Computed values

crystal; system; theory; remark; result
gaseous MoCl2(CO); name: carbonyldichloromolybdenum; ωB97M-V//ωB97X-D3(BJ); not checked against measurements; vertical detachment energy of the anion 2.74 eV
gaseous TaOI; name: iodooxotantalum; CCSD(T)//ωB97X-D3(BJ); "not checked against measurements; probably a little low, as the bonds to iodine come out too short"; vertical detachment energy of the anion 2.06 eV
gaseous InMe3(NHMe2); name: (dimethylamine)trimethylindium; ωB97M-V//ωB97X-D3(BJ); "not checked against measurements; the ion is at best metastable"; vertical detachment energy of the anion (weakly bound fragments) 1.11 eV
gaseous SeEtCl; name: chloro(ethyl)selenium; CCSD(T)//ωB97X-D3(BJ); "not checked against measurements; spin-contaminated"; vertical detachment energy of the anion 2.83 eV
gaseous HfCl(OMe); name: chloro(methoxo)hafnium; r2SCAN-D4//ωB97X-D3(BJ); not checked against measurements; vertical detachment energy of the anion 0.89 eV
gaseous TaMe4; name: tetramethyltantalum; PBE0-D3(BJ)//ωB97X-D3(BJ); not checked against measurements; vertical detachment energy of the anion 0.46 eV
gaseous CoCp(CO); name: carbonyl(cyclopentadienyl)cobalt; B2GP-PLYP-D3(BJ)//ωB97X-D3(BJ); "not checked against measurements; spin-contaminated"; vertical detachment energy of the anion 0.88 eV
gaseous Ti(OtBu); name: (tert-butoxo)titanium; ωB97M-V//ωB97X-D3(BJ); not checked against measurements; vertical detachment energy of the anion 0.86 eV
gaseous RhCl2(OH); name: dichloro(hydroxo)rhodium; B2GP-PLYP-D3(BJ)//ωB97X-D3(BJ); not checked against measurements; vertical detachment energy of the anion 3.78 eV
gaseous In(NMe3); name: (trimethylamine)indium; PBE0-D3(BJ)//ωB97X-D3(BJ); "not checked against measurements; more diffuse functions might bind the anion more; the ion is at best metastable"; vertical detachment energy of the anion 0.13 eV
gaseous GaMe3(OMe2); name: (dimethyl ether)trimethylgallium; r2SCAN-D4//ωB97X-D3(BJ); "not checked against measurements; the ion is at best metastable"; vertical detachment energy of the anion (weakly bound fragments) 0.83 eV
gaseous WF3(NH2); name: amidotrifluorotungsten; ωB97M-V//ωB97X-D3(BJ); "not checked against measurements; spin-contaminated"; vertical detachment energy of the anion 1.79 eV
gaseous TaI; name: tantalum monoiodide; ωB97M-V//ωB97X-D3(BJ); "not checked against measurements; includes a large, rough spin-orbit shift; probably a little low, as the bonds to iodine come out too short"; vertical detachment energy of the anion 1.96 eV
gaseous Ni(CO)3(NCMe); name: (acetonitrile)tricarbonylnickel; r2SCAN-D4//ωB97X-D3(BJ); not checked against measurements; vertical detachment energy of the anion (weakly bound fragments) 1.93 eV
gaseous SiF4; name: silicon tetrafluoride; ωB97M-V//ωB97X-D3(BJ); "not checked against measurements; the ion is at best metastable"; vertical detachment energy of the anion 2.18 eV
gaseous VI2; name: vanadium diiodide; CCSD(T)//ωB97X-D3(BJ); "not checked against measurements; probably a little low, as the bonds to iodine come out too short"; vertical detachment energy of the anion 2.05 eV